When an As dopant on an O site in monoclinic hafnia (charge 0, spin 1/2, on the O site with 3 Hf at a mean 2.08 Å, about C1 symmetry, nucleus: Hf with 6 O at 2.06 to 2.28 Å and 1 As at 2.50 Å, 2.5 Å from the atom with the most spin) is calculated with DFT-HSE06 (remark: this charge is never the stable one; the isotropic part lacks core polarization), the ¹⁷⁷Hf A-tensor eigenvalue of smallest magnitude is 79.0 MHz, the principal component of A(¹⁷⁷Hf) with the second-largest magnitude is 80.3 MHz and the hafnium-177 hyperfine interaction tensor eigenvalue farthest from zero is 104 MHz.